First-principles data

ZnFe [P4/mmm, tetragonal] / DFT-r2SCAN / volume per atom 12.5 Å^3/atom